Task: estimate the r²SCAN result for ordered W₀.₇₅Mo₀.₂₅ in Immm, No. 71.
Answer: unscreened plasma energy of free electrons 7.49 eV, lowest plasmon 10.52 eV, sunlight absorbed by an opaque piece 37 %, daylight through a 10 nm film 16 %, width of hyperbolic range 0.00 eV and mean interband ε2 from 800 to 2500 nm 21

Q: What does r²SCAN give for intermetallic DyAl₃ in R3̄m, No. 166?
A: The unscreened plasma energy of free electrons is 4.27 eV, the lowest plasmon is 15.04 eV, the sunlight absorbed by an opaque piece is 39 %, the daylight through a 10 nm film is 14 %, the width of hyperbolic range is 0.00 eV and the mean interband ε2 from 800 to 2500 nm is 35.

Task: estimate the r²SCAN result for ordered ScIn₀.₇₅Al₀.₂₅ in P4/mmm, No. 123.
Answer: unscreened plasma energy of free electrons 3.62 eV, least unscreened plasma energy over polarisations 3.22 eV, lowest plasmon 13.15 eV, sunlight absorbed by an opaque piece 47 %, daylight through a 10 nm film 27 % and width of hyperbolic range 0.00 eV

Q: What does r²SCAN give for aluminum germanide (Al₅Ge) in Cmmm, No. 65?
A: The unscreened plasma energy of free electrons is 10.87 eV, the least unscreened plasma energy over polarisations is 10.49 eV, the lowest plasmon is 16.46 eV, the plasmonic quality −ε1/ε2 at 633 nm is 1.8, the sunlight absorbed by an opaque piece is 10 % and the daylight through a 10 nm film is 6 %.